According to r2SCAN+rVV10 with HSE06 band edges, Pm-3m SrTiO3(110) on P-4m2 InGaSb2(100) [zincblende (110)] has a barrier height for holes going from SrTiO3 to InGaSb2 of -3.04 eV and a barrier height for electrons going from InGaSb2 to SrTiO3 of 0.18 eV.
At the HSE06 + spin-orbit coupling level, the Ga0.375In0.625P/GaP0.5As0.5 heterojunction grown on GaAs(001) shows a barrier height for electrons going from Ga0.375In0.625P to GaP0.5As0.5 of 0.247 eV, a barrier height for holes going from Ga0.375In0.625P to GaP0.5As0.5 of -0.258 eV, a calculated energy gap of Ga0.375In0.625P of 1.745 eV and a calculated energy gap of GaP0.5As0.5 of 1.734 eV.
According to r2SCAN+rVV10, B2 TbMg(100) on a tetragonal Mn3Ga(001) substrate has a work of separation (WoS) of 2.54 J m⁻², a shortest distance across the interface of 3.08 angstrom and a ΔΦ (TbMg relative to Mn3Ga) of -1.38 eV.
According to r2SCAN+rVV10 with HSE06 band edges, Ruddlesden-Popper Ba2ZrS4(001) deposited on tetragonal MgF2(110) has a barrier height for holes going from Ba2ZrS4 to MgF2 of 5.45 eV and a barrier height for electrons going from MgF2 to Ba2ZrS4 of -2.82 eV.